At the PBEsol on rescaled r2SCAN geometries (VASP) level, Si substituting for Ga at an intrinsic stacking fault (ISF) on (111) in gallium phosphide GaP (F-43m) (net charge +1, measured from its energy in the bulk on whichever side of the polar fault is lower in energy) (remark: not checked against measurements; uncertain by about 0.005 eV from the potential step across the fault) shows a site energy at 0.4 Å from the fault center toward the cation face (hexagonal stacking) of 0.000 eV, an E_site (hexagonal stacking, 2.8 Å from the fault midplane toward the anion face) of 0.015 eV and an E_site at d = 3.6 Å from the fault center (cation-face side, cubic layer) of -0.011 eV.
At the HSE06 on r2SCAN geometries (VASP) level, Sn substituting for Ge at an intrinsic stacking fault (ISF) on (111) in Ge (Fd-3m) (charge state 0, relative to its bulk site) (remark: not checked against measurements) shows a site energy ΔE in a hexagonal (ABA) stacking environment, 0.4 Å from the central plane of the planar defect of -0.043 eV and a site energy ΔE in a hexagonal (ABA) stacking environment, 2.9 Å from the central plane of the planar defect of -0.029 eV.